First-principles data

When tetragonal Sr2Au2Sb (P4/mbm) is calculated with DFT (PBEsol), the ΔH_f is -0.75 eV per atom.